First-principles data

## MgAg2Au8 intermetallic (space group C2/m, #12)
r2SCAN results
avg. Bader charge (Mg): 1.66 e
avg. Bader charge (Ag): 0.25 e
avg. Bader charge (Au): -0.27 e

## Ca3In2Ga2 intermetallic (space group C2/m, #12)
r2SCAN results
avg. Bader charge (Ca): 1.37 e
avg. Bader charge (In): -1.17 e
avg. Bader charge (Ga): -0.88 e

## sodium silver ruthenium bromide NaAg2RuBr8 (space group P2/m, #10)
r2SCAN+rVV10 results
avg. Bader charge (Na): 0.87 e
avg. Bader charge (Ag): 0.59 e
avg. Bader charge (Ru): 1.07 e
avg. Bader charge (Br): -0.39 e

## titanium vanadium oxide TiVO4 (space group C2221, #20)
r2SCAN+U results
avg. Bader charge (Ti): 2.41 e
avg. Bader charge (V): 2.24 e
avg. Bader charge (O): -1.16 e

## Tl2SnTeO6 (space group P-31c, #163)
r2SCAN+rVV10 results
avg. Bader charge (Tl): 0.77 e
avg. Bader charge (Sn): 2.56 e
avg. Bader charge (Te): 3.38 e
avg. Bader charge (O): -1.25 e

## InGeO3 (space group P-31m, #162)
r2SCAN results
avg. Bader charge (In): 2.00 e
avg. Bader charge (Ge): 1.87 e
avg. Bader charge (O): -1.29 e

## magnesium niobium oxide MgNb2O4 (space group Pbcm, #57)
r2SCAN results
avg. Bader charge (Mg): 1.78 e
avg. Bader charge (Nb): 1.79 e
avg. Bader charge (O): -1.34 e

## SrMgIn2Ga2 intermetallic (space group P-3m1, #164)
r2SCAN results
avg. Bader charge (Sr): 1.34 e
avg. Bader charge (Mg): 1.43 e
avg. Bader charge (In): -0.62 e
avg. Bader charge (Ga): -0.77 e

## La3Ru2Ga9 intermetallic (space group Immm, #71)
r2SCAN results
avg. Bader charge (La): 1.36 e
avg. Bader charge (Ru): -0.77 e
avg. Bader charge (Ga): -0.28 e

## titanium gallium antimonide Ti4GaSb (space group P4/mcc, #124)
r2SCAN results
avg. Bader charge (Ti): 0.77 e
avg. Bader charge (Ga): -1.66 e
avg. Bader charge (Sb): -1.44 e

## zinc ultraphosphate (space group P-1, #2)
r2SCAN results
avg. Bader charge (Zn): 1.52 e
avg. Bader charge (P): 3.88 e
avg. Bader charge (O): -1.55 e

## strontium bismuth oxide SrBiO3 (space group R3, #146)
r2SCAN results
avg. Bader charge (Sr): 1.62 e
avg. Bader charge (Bi): 2.22 e
avg. Bader charge (O): -1.28 e